DFT results

[rev-vdW-DF2 on r²SCAN+rVV10 geometries] K adatom on free-standing graphene with a tetravacancy (one C and its three nearest neighbours removed) (remark: not checked against measurements): barrier to cross the sheet from its landing position = 3.19 eV
[DFT (r2SCAN)] 4H-CSi, Nᵢ–Oᵢ complex, 4H polytype, charge +1, Cs symmetry, local vibrational mode: the 5th highest of 5 found about its light atoms, in a phonon gap (remark: its lab check passed, but had no case like this): ω_harm = 655 1/cm, harmonic LVM frequency with the defect's ¹⁶O replaced by ¹⁸O = 644 1/cm, ω_harm (²⁸Si → ³⁰Si at one Si 1.63 Å from defect N) = 650 1/cm
[ωB97X-D3(BJ)] intermediate in the gas-phase ligand-exchange reaction RhF₆ + AlCl₃ → RhClF₅ + AlCl₂F, quartet, whose only reacting bonds are the old Rh-F and the new Al-F: separation of the aluminum and fluorine atoms between which the reaction forms a bond = 1.74 angstrom, Al-F Mayer bond order (bond formed by the reaction) = 0.80
[RPBE//r²SCAN+rVV10] clean Ru(0001), reaction Cl* + SiH3* → SiH3Cl (ligand's removal by a reducing agent's fragment; following SiH3Cl → SiH3* + Cl*; the grafted Si is bonded to three Ru of the surface), surface supercell of 1.01 nm² (remark: not checked against measurements; other bonds change too): Ea from the start of the path = 0.71 eV, reverse activation energy from the adsorbed products = 0.16 eV
[ωB97M-V without VV10//ωB97X-D3(BJ)] gaseous MgCl(SH), name: chloro(sulfanyl)magnesium (remark: not checked against measurements): mean static electronic polarizability volume α′ = 9.00 Å3
[DFT (r2SCAN)] Sn_Ni at the Σ3 (112)[11̄0] STGB in CsCl-type NiAl, replacing Ni at the most open boundary site, coverage of one solute atom per 0.80 nm² (remark: not checked against measurements): energy change on moving the solute from a substitutional site in bulk NiAl to the segregation site = -0.51 eV
[rev-vdW-DF2] Sn_3 supported on non-terminated Si(100) with a p(2×2) buckled-dimer structure, minimum-energy configuration found, non-reacted with the surface (remark: the same calculation in r2SCAN+rVV10 missed its lab check; may include a change of the surface itself): energy per atom to break the cluster up completely into isolated adatoms on the surface = 0.45 eV, energy to remove one atom from the cluster as an isolated adatom = 0.66 eV
[optB86b-vdW on r²SCAN geometries] TiN [Fm-3m], dissolved Cu, rich limits set by the pure elements or spontaneous vacancies, ignoring other compounds (remark: not checked against measurements): equilibrium activation energy for diffusion by the interstitial mechanism, relative to its most stable site (Ti-rich limit) = 5.56 eV, equilibrium activation energy for diffusion by the interstitial mechanism, relative to its most stable site (N-rich limit) = 7.51 eV
[r²SCAN+rVV10//rev-vdW-DF2] reaction Si2H6* → SiH3SiH2* + H* on Si-terminated tetragonal MoSi2(112) precovered with 4.0 N(CH3)2 per nm², A = 1.24 nm² (remark: the same calculation in rev-vdW-DF2 missed its lab check on clean surfaces' barriers; the barrier may be too high, as the path starts above the reactants' lowest state; the saddle is mainly another motion than the bond's breaking): barrier height from the adsorbed reactant to the transition state = 0.99 eV, activation barrier for the back reaction starting from separately adsorbed products = 1.47 eV, apparent activation energy relative to the gas-phase reactant = 0.63 eV
[r²SCAN + T-matrix and Boltzmann transport] c-BN, Oᵢ, 1 × 10²⁰ neutral defects per cubic centimeter (remark: this method missed its lab check): avg. phonon-defect relaxation rate 1/τ_def (f = 3 THz) = 0.25 ns⁻¹, avg. phonon-defect relaxation rate 1/τ_def (f = 4 THz) = 0.96 ns⁻¹, avg. phonon-defect relaxation rate 1/τ_def (f = 6 THz) = 12 ns⁻¹, avg. phonon-defect relaxation rate 1/τ_def (f = 8 THz) = 180 ns⁻¹, avg. phonon-defect relaxation rate 1/τ_def (f = 12 THz) = 91 ns⁻¹, avg. phonon-defect relaxation rate 1/τ_def (f = 16 THz) = 100 ns⁻¹
[TASK] O vacancy with 2 added F atoms near the amorphous HfO₂/amorphous InGa₃Zn₂O₈ interface, 0.1 angstroms inside the HfO₂ (amorphous) from interface 2 (remark: one site in one model; a metastable level in HSE06; the glass itself may hold the carrier; includes a wider rearrangement of the stack; the same calculation in HSE06 missed its lab check): Et − Ev (+2/+1), a-InGa₃Zn₂O₈ = 0.11 eV, Et − Ev (+1/0), a-InGa₃Zn₂O₈ = 0.25 eV
[optB88-vdW//r²SCAN+rVV10] amorphous InGaZnO₄ with 6.9 OH per 100 Å² of surface, reaction O-[C3H9Si]* + Hf(NMe2)4 → O-Hf(NMe2)3* + [C3H9Si]NMe2 (Hf(NMe2)4 = tetrakis(dimethylamido)hafnium) at a full inhibitor layer of (dimethylamino)trimethylsilane (bound by SiMe3(NMe2) + H* → SiC3H9* + C2H7N; 3.4 per nm²), supercell area of 1.16 nm² (remark: not checked against measurements; one patch of a glass that a learned potential made; the slab has a lower form): adsorbed-product state energy with respect to the isolated reactants = 1.24 eV, reaction energy from the separated reactants to the separated products = 0.22 eV
[LAK] calcium nickel silicide (CaNi₂Si₂) [I4/mmm] (remark: not checked against measurements): areal ballistic conductance for transport normal to the (001) plane = 0.634 ×10¹⁵ S/m², areal ballistic conductance for transport normal to the (100) plane = 0.831 ×10¹⁵ S/m², areal ballistic conductance for transport normal to the (110) plane = 0.795 ×10¹⁵ S/m², areal ballistic conductance for transport normal to the (101) plane = 0.828 ×10¹⁵ S/m², areal ballistic conductance for transport normal to the (111) plane = 0.806 ×10¹⁵ S/m², orientation-averaged ballistic conductance per unit area = 0.790 ×10¹⁵ S/m²
[DFT-PBEsol] Y-substituted polar orthorhombic Hf₀.₅Zr₀.₅O₂ with Y on 6.25% of cation sites and 1.56% of the O sites vacant to compensate it, film orientation (111), 0% biaxial strain, single quasi-random Hf₁₅Zr₁₅Y₂O₆₃ supercell, lowest unconstrained path located for switching 32 formula units (remark: not checked against measurements): switching barrier Eb = 39.5 meV per formula unit
[DFT (r2SCAN)] B1 MgO, C_O, charge -2, Oh symmetry, local vibrational mode: the only one, 3-fold degenerate: fractional contribution of the defect's carbon atom to the kinetic energy of the mode = 0.79, maximum kinetic energy distribution (KED) fraction among the 6 magnesium atoms 2.06 Å from the defect's carbon = 0.02, fraction of the mode's kinetic energy on a Mg atom 2.06 Å from the defect's C atom (2nd largest fraction among 6 such atoms) = 0.02, mode KE fraction on one Mg at 2.06 Å from defect C (3rd highest of 6 values) = 0.02, kinetic energy fraction of the mode localized on the 4th largest contributor of the 6 Mg neighbors at 2.06 Å from the defect C = 0.02, kinetic energy fraction of the mode localized on the 5th largest contributor of the 6 Mg neighbors at 2.06 Å from the defect C = 0.02
[RPBE] gallium arsenide (GaAs) [F4̄3m], uniaxial tension along [100] superimposed on a constant hydrostatic tensile stress of 2 GPa, other stress components relaxed, stress and strain relative to the hydrostatic state: true stress in tension at 15% strain = 9.73 GPa, true stress in tension at 17.5% strain = 10.9 GPa, true stress in tension at 20% strain = 11.8 GPa, true stress in tension at 22.5% strain = 12.5 GPa, true stress in tension at 25% strain = 13.0 GPa, true stress in tension at 27.5% strain = 13.4 GPa
[r²SCAN + Boltzmann transport] phi-AgIn₂ (remark: this method missed its lab check): ρa(373 K), phonon-limited = 15.8 μΩ cm, electrical resistivity due to phonon scattering at 373 K, current along c = 17.4 μΩ cm, ρph,avg at 373 K (average over directions) = 16.3 μΩ cm
[DFT (r2SCAN)] an O vacancy near the interface of amorphous SiO2 on amorphous InGaZnO4, 2.2 Å into the amorphous InGaZnO4 from interface 2, total charge 0, reaction: the O vacancy + H2 → 2 H on its cations (remark: one path at one site in one model; an end point may not be fully relaxed; the products have a lower arrangement; not checked against measurements): reverse barrier = 1.18 eV, total-energy change from initial to final state = -0.32 eV
[hybrid DFT (HSE06)] wurtzite CdS, Ge_Cd, chemical potentials referenced to the elemental phases (remark: not checked against measurements): defect formation energy E^f for a mid-gap Fermi level = 1.24 eV, defect charge state q (EF at midgap) = 2 e, energy of formation for net charge +2 with the electron chemical potential at the VBM = -0.99 eV, energy of formation for net charge 0 with the electron chemical potential at the VBM = 2.01 eV
[LAK] barium zinc silicide (BaZn₂Si₂) [I4/mmm], structure optimized with r2SCAN: ⟨vF⟩ = 8.71 ×10⁵ m/s
[r²SCAN+rVV10] glassy Al₂O₃, reaction Al-O + H2O → Al-OH + H-O of one molecule with one Al-O bond, one representative bond, d(Al–O) = 1.78 Å, forming ∠Al–O–Al = 129° and 136°, attacked Al bound to 5 O, leaving O to 3 Al (remark: not checked against measurements; a learned potential made the glass; other bonds change too; the search is unsure in glasses with a metal): ΔE(free molecule + empty glass → pre-reaction complex) = 0.06 eV
[HSE06-D3(BJ)//r²SCAN+rVV10 with a ωB97M-V cluster correction] α-cristobalite SiO₂(101) surface with 4.9 single silanols/nm², etch step (*O)SiF3 + NH3(g) → *OH + SiF3(NH2)(g) (NH3 breaking the last Si-O back bond; once the site has reacted with 2 HF), in-plane cell area of 1.63 nm² (remark: r2SCAN+rVV10 missed its lab check on barriers; a higher saddle may lie on the way; a lower path may exist): activation energy from the adsorbed state = 1.61 eV, TS energy relative to isolated reactants = 0.74 eV, reverse activation energy relative to the adsorbed products = 0.77 eV, overall activation barrier including desorption (largest uphill energy difference from any state to a later one) = 1.61 eV
[LAK ΔSCF on r²SCAN geometries] TiN(001)/a-Ta₂O₅/TiN(001) MIM structure with 5.2 added oxygen atoms per nm², mean line of the regular O atoms 3 to 5.5 Å from the metal in the amorphous Ta2O5 in a stack (remark: one small model of the interface; the oxide's binding energies are probably too high): binding energy of the oxygen 1s core level from the Fermi energy, calibrated using one experimental line = 530.43 eV
[RPBE//rev-vdW-DF2] loss of one Cl atom from adsorbed SiCl₃CH₂CHCH₂ to the Ni/Si-terminated NiSi(111) surface, leaving SiCl₂CH₂CHCH₂* and Cl* (remark: not checked against measurements): reaction energy relative to isolated adsorbed species, without coadsorbate interactions = -0.91 eV